DFT results

Within PET-OMat-S+D3(BJ) (machine-learned potential), Al₂In₄Se₃S₃ [No. 8] is found to have a shear modulus (VRH average) of 16.53 GPa, an E_Hill of 41.82 GPa, a frequency of the highest optical mode at Γ in the computed cell of 383.4 cm⁻¹ and a VRH Poisson's ratio of 0.265.

InAl₃P₂Sb₂ [No. 8] was studied in PET-MAD-S 1.6 (machine-learned potential), where its shear modulus (VRH average) equals 32.03 GPa, its E_Hill equals 81.62 GPa, its frequency of the highest optical mode at Γ in the computed cell equals 416.2 cm⁻¹, its excess enthalpy over a mechanical mixture of Cm In₂PSb and Cm Al₂PSb equals 13.70 meV/atom, its VRH Poisson's ratio equals 0.274 and its Vickers hardness predicted by an empirical model equals 4.837 GPa.

Hg5SSe2Te2 [R3m] was studied in PET-MAD-S 1.6 (machine-learned potential), where its shear modulus (VRH average) equals 12.72 GPa, its E_Hill equals 34.70 GPa, its elastic constant C11 equals 63.67 GPa, its elastic constant C12 equals 32.40 GPa, its elastic constant C13 equals 29.65 GPa and its elastic constant C33 equals 73.34 GPa.

Within PET-OMat-S (machine-learned potential), GaAlIn₄P₄As₂ [No. 21] is found to have a shear modulus (VRH average) of 32.85 GPa, an E_Hill of 83.44 GPa, a frequency of the highest optical mode at Γ in the computed cell of 371.2 cm⁻¹ and an excess enthalpy over a mechanical mixture of I4̄m2 In₂GaP₂As and I4̄m2 In₂AlP₂As of 0.561 meV/atom.

TiNbSi4 [Amm2] was studied in PET-OMat-S (machine-learned potential), where its shear modulus (VRH average) equals 88.85 GPa and its E_Hill equals 221.0 GPa.

FePCl [No. 31] was studied in DFT (PBE), where its shear modulus (VRH average) equals 57.18 GPa, its E_Hill equals 139.6 GPa, its VRH Poisson's ratio equals 0.221, its longitudinal sound velocity vl (polycrystalline) equals 6.045 km/s and its transverse acoustic velocity vT in polycrystalline form equals 3.618 km/s.

Within PET-OMAD-S (machine-learned potential), La₃Ca₄Sr [No. 229] is found to have a shear modulus (VRH average) of 13.31 GPa, an E_Hill of 33.23 GPa, a frequency of the highest optical mode at Γ in the computed cell of 158.8 cm⁻¹ and an excess enthalpy over a mechanical mixture of Pm3̄m SrCa and Pm3̄m CaLa of 33.55 meV/atom.

Al₂In₃Y₃N₈ [No. 8] was studied in SevenNet-0+D3(BJ) (machine-learned potential), where its shear modulus (VRH average) equals 65.32 GPa, its E_Hill equals 173.3 GPa, its VRH Poisson's ratio equals 0.326, its longitudinal sound velocity vl (polycrystalline) equals 6.222 km/s, its transverse acoustic velocity vT in polycrystalline form equals 3.160 km/s and its Debye temperature (elastic) equals 456.4 K.